DFT results

1. Ru(acac)2(CO)2(ads) → Ru(acac)2(CO)(ads) + CO(ads) on B-precovered Ru(0001) (23.9 B/nm²), 1.59 nm² cell, acac: acetylacetonate: r2SCAN+rVV10//rev-vdW-DF2 (remark: the same calculation in rev-vdW-DF2 missed its lab check on clean surfaces' barriers; the barrier may be too high, as the path starts above the reactants' lowest state; the saddle has no imaginary mode on a rigid slab; the surface itself rearranges; the search may have missed a lower arrangement of the layer) transition-state energy referenced to the vapor-phase reactant -0.95 eV, ETS(covered) − ETS(clean), both relative to the gas phase 2.51 eV
2. HI* → H* + I* on CH2CHCH2-precovered Mo(110) (2.7 CH2CHCH2/nm²), 1.12 nm² cell: optB88-vdW//rev-vdW-DF2 (remark: the same calculation in rev-vdW-DF2 missed its lab check on clean surfaces' barriers; any barrier to entering the layer is left out) transition-state energy referenced to the vapor-phase reactant -0.50 eV
3. reaction Ti(N(CH3)2)2Cl2* → Ti(N(CH3)2)Cl2* + N(CH3)2* on Al-terminated γ-TiAl(110) precovered with 3.7 CH3CH(CH2)CH3 per nm², 1.37 nm² cell: RPBE//rev-vdW-DF2 (remark: the surface itself rearranges; the layer rearranges into a higher form than its reference, and a lower one may exist; may include a further rebuilding of the surface) transition-state energy referenced to the vapor-phase reactant 5.03 eV
4. RuF5* → RuF4* + F* reaction on CH3-precovered (7.2 CH3/nm²) RuSi(110) of CsCl type with Ru/Si termination, 0.97 nm² cell: r2SCAN+rVV10//rev-vdW-DF2 (remark: the same calculation in rev-vdW-DF2 missed its lab check on clean surfaces' barriers; the saddle has no imaginary mode on a rigid slab; the surface itself rearranges; the layer rearranges into a higher form than its reference, and a lower one may exist; the saddle is mainly another motion than the bond's breaking) transition-state energy referenced to the vapor-phase reactant -2.93 eV, ETS(covered) − ETS(clean), both relative to the gas phase 0.83 eV
5. reaction Al(N(CH3)2)3* → Al(N(CH3)2)2* + N(CH3)2* on Al/Sc-terminated Al3Sc(111) precovered with 2.0 acac per nm², 2.03 nm² cell, acac: acetylacetonate: RPBE//rev-vdW-DF2 transition-state energy referenced to the vapor-phase reactant 1.17 eV, ETS(covered) − ETS(clean), both relative to the gas phase 0.93 eV
6. fragmentation of surface-bound Co(CH2CHCH2)(CO)3 into Co(CO)3 and CH2CHCH2 adsorbates on Si-terminated CoSi2(111) after preadsorption of 8.1 × 10¹⁴ Cl atoms/cm², 1.49 nm² cell: RPBE//rev-vdW-DF2 (remark: the surface itself rearranges; a lower path may have been missed) transition-state energy referenced to the vapor-phase reactant 3.35 eV
7. Rh(hfac)(CO)2* → Rh(CF3C(O)CC(CF3)O)(CO)2* + H* on Rh(211) at 5.6 Al per nm² precoverage, 1.78 nm² cell, hfac: hexafluoroacetylacetonate: RPBE//rev-vdW-DF2 (remark: the barrier may be too low, as DFT didn't follow the whole path) transition-state energy referenced to the vapor-phase reactant -0.27 eV
8. the reaction Cu(dmap)2* → Cu(dmap)* + dmap* on Al-terminated θ-CuAl2(001) precovered with 10.9 O per nm², 1.83 nm² cell, dmap: 1-dimethylamino-2-propoxide: RPBE//rev-vdW-DF2 (remark: the layer has a lower arrangement that the search missed; the surface itself rearranges; the layer rearranges into a higher form than its reference, and a lower one may exist) transition-state energy referenced to the vapor-phase reactant -0.95 eV
9. reaction SiH2I2* → SiH2I* + I* on Si-terminated PtSi(011) (axes b < a < c) precovered with 17.7 Pt per nm², 1.58 nm² cell: rev-vdW-DF2 (remark: this method missed its lab check on clean surfaces' barriers; the saddle is mainly another motion than the bond's breaking; further bonds break past the saddle) transition-state energy referenced to the vapor-phase reactant -1.21 eV, ETS(covered) − ETS(clean), both relative to the gas phase -0.73 eV
10. reaction Ir(C2H4)2(Cp)* → Ir(C2H4)(Cp)* + C2H4* on Ir(211) precovered with 1.6 (Cp) per nm², 1.82 nm² cell: RPBE//rev-vdW-DF2 transition-state energy referenced to the vapor-phase reactant 1.26 eV
11. the reaction Ru(EtCp)2* → Ru(cyclo[C(CHCH3)CHCHCHCH])(EtCp)* + H* on Al-terminated RuAl(100) precovered with 14.9 Al per nm², 1.61 nm² cell: RPBE//rev-vdW-DF2 (remark: the barrier may be too high, as the path starts above the reactants' lowest state; the layer is metastable; only an estimate, as no saddle converged) transition-state energy referenced to the vapor-phase reactant 2.12 eV, ETS(covered) − ETS(clean), both relative to the gas phase 0.30 eV
12. reaction Co(CH2CHCH2)(CO)3* → Co(CO)3* + CH2CHCH2* on Co/Si-terminated CoSi(100) precovered with 2.6 CH2CHCH2 per nm², 1.56 nm² cell: optB88-vdW//rev-vdW-DF2 (remark: the same calculation in rev-vdW-DF2 missed its lab check on clean surfaces' barriers; any barrier to entering the layer is left out) transition-state energy referenced to the vapor-phase reactant -0.41 eV
13. transfer of one hydrogen atom from SiH3N(CH3)2* to the surface, leaving SiH2N(CH3)2*, on NiSi(111) (Ni/Si-terminated, 3.5 preadsorbed N(CH3)2/nm²), 1.16 nm² cell: optB88-vdW//rev-vdW-DF2 (remark: the same calculation in rev-vdW-DF2 missed its lab check on clean surfaces' barriers; the barrier may be far too high, as the path may not begin at the reactant's lowest pose; getting through the layer probably has a higher barrier) transition-state energy referenced to the vapor-phase reactant 0.23 eV
14. the reaction TiF4* → TiF3* + F* on Al-terminated Al3Ti(110) precovered with 7.1 CH3 per nm², 1.4 nm² cell: RPBE//rev-vdW-DF2 (remark: the layer has a lower arrangement that the search missed; counts from the reactant's rearranged layer; the top may be too high, as its layer is in a higher form than the reactant's; the search may have missed a lower arrangement of the layer; the layer is metastable) transition-state energy referenced to the vapor-phase reactant 1.55 eV, ETS(covered) − ETS(clean), both relative to the gas phase 1.85 eV
15. the reaction SiHCl3* → SiCl3* + H* on Si-terminated NbSi2(10-12) precovered with 16.3 F per nm², 1.53 nm² cell: optB88-vdW//rev-vdW-DF2 (remark: the same calculation in rev-vdW-DF2 missed its lab check on clean surfaces' barriers; the layer has a lower arrangement that the search missed; the barrier may be too high, as the path starts above the reactants' lowest state; the surface itself rearranges; the layer rearranges into a higher form than its reference, and a lower one may exist; may include a further rebuilding of the surface) transition-state energy referenced to the vapor-phase reactant 3.14 eV
16. surface step Al(acac)(CH3)2* → Al(acac)(CH3)* + CH3* over Ni(111), acac: acetylacetonate: rev-vdW-DF2 (remark: this method missed its lab check; DFT didn't follow the whole path) transition-state energy referenced to the vapor-phase reactant -1.18 eV